Simulation summary

When gaseous PH2(tBu) (name: (tert-butyl)phosphine) is calculated with binary-encounter-Bethe (BEB) theory on Hartree-Fock orbitals with an ωB97M-V threshold (remark: not checked against measurements), the total electron-impact ionization cross section Q_ion(10 eV) is 0.166 Å², the total electron-impact ionization cross section Q_ion(12 eV) is 0.622 Å², the total electron-impact ionization cross section Q_ion(15 eV) is 1.94 Å², the total electron-impact ionization cross section Q_ion(20 eV) is 5.30 Å², the total electron-impact ionization cross section Q_ion(30 eV) is 10.2 Å² and the total electron-impact ionization cross section Q_ion(50 eV) is 14.1 Å².

When gaseous WCp(CO)2⁻ (triplet, anion of: dicarbonyl(cyclopentadienyl)tungsten) is calculated with ωB97X-D3(BJ) (remark: a ground state's spin is unsure), the zero-point energy is 2.740 eV.

We ran CCSD(T)//ωB97X-D3(BJ) on the gas-phase ion-pair formation e⁻ + CFBrI2 → CBrI2⁺ + F⁻ + e⁻ (remark: not checked against measurements) and found that its thermochemical threshold Eth(0 K) is 8.47 eV.

We ran r2SCAN+rVV10 on initially bare amorphous HfO2, after adsorbing 10.0 HF per nm² (1.20 nm² cell) (remark: a rebuilt layer, which a real surface needn't reach; from a provisional projection; one patch of a glass that a learned potential made) and found that its arithmetic mean of the F-Hf ICOHP over added F atoms bonded to 1 Hf is -5.53 eV and its ⟨ICOBI⟩(F–Hf), added F, CN_Hf = 1 is 0.62.

When Al on C's site in C (space group Fd-3m) (charge -1) is calculated with r²SCAN, the diagonal element of the isotropic on-site force-constant matrix of Al is 43.5 eV/Å².

We ran r2SCAN+rVV10//rev-vdW-DF2 on HCl adsorbed on Ir(111) with an Cl precoverage of 6.8 nm⁻² (1.03 nm² cell) (remark: the same calculation in rev-vdW-DF2 missed its lab check on clean surfaces; an adsorbed state may be short-lived; it binds differently on the clean surface) and found that its change in adsorbate binding energy from the clean surface (positive = weakened, negative = strengthened) is 0.05 eV.

We ran HSE06 on r2SCAN geometries on an In atom (bonded to 5 O; 3.12 Å from the defect) at interstitial H (charge +1; as a hydroxyl; nearest metals In at 2.6 Å, In at 2.6 Å, In at 2.7 Å, In at 3.1 Å and In at 3.3 Å) in amorphous In-Ga-Zn-O (In:Ga:Zn = 3:1:2) (remark: such values missed their lab check, which had only other elements; a learned potential made the glass) and found that its ¹¹⁵In nuclear quadrupole coupling constant (C_Q) is -390 MHz.

We ran r2SCAN with semicore states on an O atom (bonded to 2 In and 2 Zn at 1.99 to 2.18 Å) in amorphous In-Ga-Zn oxide (In:Ga:Zn = 2:1:2) (defect-free, quenched sample 1) (remark: such values missed their lab check; a learned potential made the glass) and found that its nuclear quadrupole coupling constant C_Q of ¹⁷O is -2.21 MHz.

When splitting of CH3OH* into co-products CH3* and OH* on the (0001) face of ruthenium is calculated with r2SCAN+rVV10//rev-vdW-DF2 (remark: not checked against measurements), the reaction energy at infinite separation of the adsorbed species is -1.12 eV.

When the gas-phase reaction SiH3N(C(CH3)(NCH(CH3)2))(CH(CH3)2) → SiH3N(C(CH3)(NCH(CH3)2))(CHCH3) + CH3 is calculated with a collision-limit estimate on PBE0-D3(BJ) with Lindemann falloff (remark: not checked against measurements), the upper bound on the rate constant as log10(k/s⁻¹), 300 °C, 100 Pa N2 is -7.9.

When an In atom (bonded to 6 O; 3.36 Å from the defect) at interstitial H (charge +1; as a hydroxyl; nearest metals Ga at 2.4 Å, In at 2.5 Å, Zn at 2.8 Å, Ga at 2.9 Å and In at 3.4 Å) in amorphous In-Ga-Zn oxide (In:Ga:Zn = 2:2:1) is calculated with r²SCAN (remark: not checked against measurements; a learned potential made the glass; without the cell's charged background, about 0.2 eV higher per unit of positive charge; with the core hole its sign may differ), the initial-state In 1s core-level binding energy shift relative to the In average in the defect-free film is -0.36 eV and the initial-state contribution to the In 1s binding energy shift, referenced to the same atom with no defect present is -0.07 eV.

We ran r²SCAN on an isolated [110] wire in vacuum, 0.43 nm in diameter, of W (space group Im-3m, no. 229) (4 atoms per repeat) and found that its average change in bond distances from the unrelaxed bulk cut to the optimized geometry is -9.0 % and its maximum internuclear distance across the wire is 2.2 angstrom.

We ran r2SCAN+rVV10//rev-vdW-DF2 on RhCl adsorbed on Rh(111) with an I precoverage of 4.0 nm⁻² (1.01 nm² cell) (remark: the same calculation in rev-vdW-DF2 missed its lab check on clean surfaces; the slab's lower magnetic state isn't used) and found that its E_f [reference phases: Rh(s), HCl(g), H2(g)] is -0.05 eV and its change in adsorbate binding energy from the clean surface (positive = weakened, negative = strengthened) is -0.16 eV.

When the gas-phase dissociation Ge(OH)(dmap) → Ge(OH) + dmap (dmap: 1-dimethylamino-2-propoxo) is calculated with r2SCAN-D4//ωB97X-D3(BJ) (remark: not checked against measurements), the bond strength (BDE, 0 K) is 4.14 eV.

We ran HSE06 on r2SCAN geometries on a Zn atom (bonded to 3 O; to 4 O without the defect; 2.49 Å from the defect) at an O vacancy holding two H (charge +2; as one H on metal and a hydroxyl; the missing O was bonded to 1 In, 1 Ga and 1 Zn; nearest metals Ga at 2.1 Å, Zn at 2.5 Å, In at 2.7 Å, Zn at 3.3 Å and Ga at 3.5 Å) in amorphous In-Ga-Zn-O (In:Ga:Zn = 1:3:6) (remark: such values missed their lab check; a learned potential made the glass) and found that its electric quadrupole interaction constant C_Q(⁶⁷Zn) is 48.9 MHz.

When the reaction Si2* → 2 Si* on Ru/Si-terminated CsCl-type RuSi(110) is calculated with optB88-vdW//rev-vdW-DF2 (remark: not checked against measurements), the reaction energy at infinite separation of the adsorbed species is 0.29 eV.

We ran RPBE//rev-vdW-DF2 on the reaction cyclo[C(CH2CH3)CH2CH2CH2CH]* → cyclo[C(CH2CH3)CH2CH2CHCH]* + H* on Si-terminated CoSi2(111) and found that its transition-state energy referenced to the vapour-phase reactant is 1.49 eV.

We ran rev-vdW-DF2//r2SCAN+rVV10 on Si2H6 adsorbed on H-terminated Si(111), with one H on each top Si atom (coverage 0.87 per nm², intact) (remark: not checked against measurements) and found that its E_ads (negative for stable adsorption) is -0.23 eV.

We ran transition-state theory on r2SCAN+rVV10 on the reaction O-H* + Ru(acac)2(CO)2 → O-Ru(acac)(CO)2* + Hacac (Ru(acac)2(CO)2 = bis(acetylacetonato)dicarbonylruthenium) at a full inhibitor layer of (dimethylamino)trimethylsilane (bound by SiMe3(NMe2) + H* → SiC3H9* + C2H7N; 2.8 per nm²), less one molecule per cell, on amorphous SiO2 with 4.1 OH per nm² (1.45 nm² cell, gas at 10 Pa) (remark: not checked against measurements; crowded by its periodic images; from a constrained structure, not a true saddle; one patch of a glass that a learned potential made; the slab has a lower form; the top may be a constrained point on the way into the layer; with estimated vibrations) and found that its Arrhenius Ea of the reaction from the adsorbed state at 250 °C is 1.46 eV, its log10 of the attempt frequency for reaction from the adsorbed state in s⁻¹ at 250 °C is 11.0 and its log10 of the forward rate constant from the adsorbed state (s⁻¹) at 250 °C is -3.1.

We ran r²SCAN on a Si dangling bond (backed by three Si, a centre of the Pb family) near the interface of SiO2/Si(110) (0.8 Å into the Si from interface 2, total charge 0, reaction: Si• + H2 → Si-H + H) (remark: one path at one site in one model; the released atom ends up bonded, not free; the same calculation in HSE06 missed its lab check) and found that its forward barrier height is 0.98 eV, its energy of the transition state relative to the final state is 0.31 eV and its energy difference between final and initial states, E_f − Ei is 0.67 eV.

When the [SiF4(H2O)2] species in an aqueous medium (octahedral, singlet) is calculated with ωB97M-V/SMD//B3LYP-D4 with no outer waters, the lowest Si–F WBI is 0.54, the greatest Wiberg index W(Si–F) is 0.56, the smallest Si–O(water) Wiberg bond index (WBI) is 0.36 and the max. WBI(Si–OH2) is 0.37.

We ran ωB97M-V/SMD//B3LYP-D4 on the rupture of the Si–N linkage upon HF2⁻ attack on Si(NHSiH3)(NH2)2–NHSiH3 (a molecular model of silicon nitride) in aqueous media (3 further explicit waters, etchant at 1 mol/L, an alternative to the lowest path found, associative path) (remark: this method missed its lab check; ωB97M-V's Si-N barriers are far below those from measured etch rates) and found that its largest free energy barrier at 25 °C measured from the reactants or any preceding minimum is 73.2 kJ mol⁻¹.

When a Ge3≡Ge• dangling bond near the GeO2/Ge(001) interface (1.5 Å into the Ge from interface 2, total charge 0, reaction: Ge• + H2 → Ge-H + H) is calculated with r2SCAN + harmonic transition-state theory (remark: one path at one site in one model; the released atom ends up bonded, not free; the reactants have a lower arrangement; only H's modes are counted; no tunnelling; not checked against measurements), the KIE (kH/kD) of the forward reaction at 125 °C is 4.4 and the KIE (kH/kD) of the forward reaction at 400 °C is 2.8.

We ran rev-vdW-DF2 on an adlayer of atomic Cl on Si-terminated ZrSi2(021) (axes c < a < b) (0.92 nm² cell) (remark: the surface itself rearranges; at best metastable in rev-vdW-DF2; may be far too high, as forms that rebuild the surface were set aside) and found that its eΦ at an adsorbate coverage of 12.0 per nm² is 5.13 eV and its mean Bader partial charge summed over each adsorbate, at 12.0 adsorbates per square nanometer is -0.69 e.

We ran transition-state theory on RPBE//r2SCAN+rVV10 on the etch step (*NH)2(*O)Si(OH) + HCl(g) → (*NH)(*O)SiCl(OH) + *NH2 (HCl breaking the Si-N back bond) on amorphous Si2N2O surface bearing 1.7 NH2 groups, 3.4 OH groups and 3.4 NH groups per square nanometer (at the Si that starts bonded to O at 1.62, O at 1.66, N at 1.70 and N at 1.73 Å, whose 1.73 Å bond breaks, 1.18 nm² cell) (remark: r2SCAN+rVV10 missed its lab check on barriers; a higher saddle may lie on the way; a proton is already shared or passed in the adsorbed state; its edge-sharing tetrahedra may be unusually reactive; one patch of a glass that a learned potential made; one site of one small amorphous model; the saddle covers only a later part of the step; the surface is metastable, as it has a lower form) and found that its base-10 logarithm of the first-order rate constant in s⁻¹ for reaction of the adsorbed reactant at 25 °C is -2.8 and its base-10 logarithm of the first-order rate constant in s⁻¹ for reaction of the adsorbed reactant at 250 °C is 3.8.

We ran r2SCAN with semicore states on an O atom (bonded to 4 In at 2.16 to 2.35 Å) in amorphous In-Zn mixed oxide with a molar In-to-Zn ratio of 1:1 (defect-free, quenched sample 4) (remark: such values missed their lab check; a learned potential made the glass) and found that its nuclear quadrupole coupling constant C_Q of ¹⁷O is 1.81 MHz.

When Al substituting for Cu at the asymmetric 37° grain boundary (-4 -3 5)/(-1 0 1) in θ-CuAl2 (lowest arrangement found, 3.47 antisite atoms per nm²) is calculated with LAK + Landauer transport (remark: the same calculation in r2SCAN missed its lab check on pure metals' clean boundaries; includes any change in the boundary's own structure), the solute-induced increase in specific grain boundary resistance is -0.069 fΩ m².

When Ge on In's site in ZnInGaO4 (space group R3m) (ordered model, charge +1, no free-carrier scattering, 1e20 defects/cm³) is calculated with PBEsol (partly with r2SCAN force constants) + T-matrix and Boltzmann transport (remark: the same calculation in r2SCAN missed its lab check on dopants that give free carriers; the defect's scattering is probably a little low; the real, disordered material conducts heat much less well), the mean phonon-defect scattering rate τ⁻¹ at 0.5 THz from the force-constant perturbation VK alone is 0.0066 ns⁻¹, the mean phonon-defect scattering rate τ⁻¹ at 1 THz from the force-constant perturbation VK alone is 0.089 ns⁻¹, the mean phonon-defect scattering rate τ⁻¹ at 1.5 THz from the force-constant perturbation VK alone is 0.41 ns⁻¹, the mean phonon-defect scattering rate τ⁻¹ at 2 THz from the force-constant perturbation VK alone is 1.2 ns⁻¹, the mean phonon-defect scattering rate τ⁻¹ at 3 THz from the force-constant perturbation VK alone is 21 ns⁻¹ and the mean phonon-defect scattering rate τ⁻¹ at 4 THz from the force-constant perturbation VK alone is 41 ns⁻¹.

When solid Cu(C8H15N2)2 (C8H15N2 has SMILES CC[N-]C(C)=CC(C)=NC) (molecular crystal, space group P-1, 4 formula units per primitive cell) is calculated with r2SCAN-D4//rev-vdW-DF2 (remark: the same calculation in rev-vdW-DF2 missed its lab check on differences between like compounds), the E_sub (no ZPE or thermal corrections) is 122.2 kJ mol⁻¹, the sublimation enthalpy at 298 K from the static energy with a −2RT correction is 117.2 kJ mol⁻¹ and the van der Waals (D4) contribution to the static-lattice sublimation energy is 81.0 kJ mol⁻¹.

When a surface Mo atom (bonded to 2 O and 10 Mo, and to O of the adsorbate; 1.1 Å below the adsorbate-free surface's top heavy atom) beside intact adsorbed CoCp(CO)2 on Mo(110), with half a layer of O in threefold hollows (2×1) (coverage 0.89 per nm²) is calculated with PBEsol ΔSCF on r2SCAN+rVV10 geometries (remark: its lab check passed, but had no case like this), the binding energy Eb of the molybdenum 3d5/2 level with respect to the Fermi energy after calibration to one experimental line is 228.31 eV and the Mo 3d5/2 BE shift from the substrate signal is 0.41 eV.

We ran r2SCAN+rVV10 on an adatom of Cs on free-standing monolayer 2H-WS2 (remark: depends on the cell's size; not checked against measurements) and found that its binding energy of the free neutral atom to the sheet (positive if bound) is 1.88 eV.

When a Nb adatom on Cu(111) (unreacted with the surface) is calculated with GGA-PBEsol (remark: the same calculation in r2SCAN+rVV10 missed its lab check; the program warned about an electronic state), the atomic binding energy to the surface, referenced to the atom in vacuum (positive if bound) is 3.95 eV.